1. individual cobalt adatom on the surface of monolayer 1T-PtSe2, unreacted with the surface: rev-vdW-DF2 (remark: the same calculation in r2SCAN+rVV10 missed its lab check; rests on an intact structure that is metastable against reacting with the surface) energy released on adsorbing a free atom from vacuum (positive if exothermic) 2.50 eV
2. a single Mo adatom on Si(100)-(2×1), with one H on each dimer atom, including any reaction with the surface: rev-vdW-DF2 (remark: the same calculation in r2SCAN+rVV10 missed its lab check; an atom lies within the surface; it reacts with the surface, and a lower structure may well be missing) energy released on adsorbing a free atom from vacuum (positive if exothermic) 3.34 eV
3. individual W atom on the (0001) surface of Ti, unreacted with the surface: r²SCAN+rVV10 (remark: this method missed its lab check; the slab's magnetism may be an artefact) energy released on adsorbing a free atom from vacuum (positive if exothermic) 5.48 eV
4. a single Pt adatom on W(110), unreacted with the surface: RPBE (remark: the same calculation in r2SCAN+rVV10 missed its lab check) energy released on adsorbing a free atom from vacuum (positive if exothermic) 5.88 eV
5. a single Ir adatom on bare TaC(100), unreacted with the surface: DFT (PBEsol) (remark: the same calculation in r2SCAN+rVV10 missed its lab check) energy released on adsorbing a free atom from vacuum (positive if exothermic) 6.46 eV
6. individual Al atom on the (110) surface of Ta, unreacted with the surface: DFT (PBEsol) (remark: the same calculation in r2SCAN+rVV10 missed its lab check) energy released on adsorbing a free atom from vacuum (positive if exothermic) 3.89 eV
7. a single Mg adatom on graphene, unreacted with the surface: r²SCAN+rVV10 (remark: this method missed its lab check) energy released on adsorbing a free atom from vacuum (positive if exothermic) 0.14 eV
8. adsorbed Ta monomer on clean NiSi(010) (Miller indices referred to the Pnma cell with shortest edge b), including any reaction with the surface: RPBE (remark: the same calculation in r2SCAN+rVV10 missed its lab check; may include a change of the surface itself; it reacts with the surface, and a lower structure may well be missing; the thin slab distorts; the surface is metastable, as it has a lower form) energy released on adsorbing a free atom from vacuum (positive if exothermic) 6.97 eV
9. single Rh adatom on bare bixbyite In2O3(111), including any reaction with the surface: DFT (PBEsol) (remark: the same calculation in r2SCAN+rVV10 missed its lab check; it reacts with the surface, and a lower structure may well be missing) energy released on adsorbing a free atom from vacuum (positive if exothermic) 3.75 eV
10. single Pt adatom on monolayer h-BN, unreacted with the surface: HSE06+D3(BJ)//r²SCAN+rVV10 (remark: the same calculation in r2SCAN+rVV10 missed its lab check) energy released on adsorbing a free atom from vacuum (positive if exothermic) 1.49 eV
11. a single W adatom on monolayer 1T-HfS2, unreacted with the surface: HSE06+D3(BJ)//r²SCAN+rVV10 (remark: the same calculation in r2SCAN+rVV10 missed its lab check) energy released on adsorbing a free atom from vacuum (positive if exothermic) 4.48 eV
12. single Rh adatom on α-cristobalite SiO2(101) with 4.9 single silanols per nm², unreacted with the surface: r²SCAN+rVV10 (remark: this method missed its lab check; may include a change of the surface itself) energy released on adsorbing a free atom from vacuum (positive if exothermic) 1.27 eV
13. a single Au adatom on Ru(0001), unreacted with the surface: RPBE (remark: the same calculation in r2SCAN+rVV10 missed its lab check) energy released on adsorbing a free atom from vacuum (positive if exothermic) 2.75 eV
14. one adsorbed Ni atom on the bare (110) surface of GaAs, including any reaction with the surface: r²SCAN+rVV10 (remark: this method missed its lab check; an atom lies within the surface; it reacts with the surface, and a lower structure may well be missing) energy released on adsorbing a free atom from vacuum (positive if exothermic) 3.72 eV
15. a single Sn adatom on bare AlN(10-10), unreacted with the surface: DFT (PBEsol) (remark: the same calculation in r2SCAN+rVV10 missed its lab check; the program warned about an electronic state) energy released on adsorbing a free atom from vacuum (positive if exothermic) 3.00 eV
16. single Mo adatom on bare C54-TiSi2(001), unreacted with the surface: r²SCAN+rVV10 (remark: this method missed its lab check; rests on an intact structure that is metastable against reacting with the surface; the thin slab distorts; the surface is metastable, as it has a lower form) energy released on adsorbing a free atom from vacuum (positive if exothermic) 3.87 eV